DFT results

formula & symmetry & theory & closest V–C contact distance [angstrom] & closest Hf–C contact distance [angstrom] & minimum Cu–Cu interatomic distance [angstrom] \\
\hline
Hf2V4Cu3C3 & C2/c, No. 15 & r²SCAN & 1.98 & 2.28 & 2.58 \\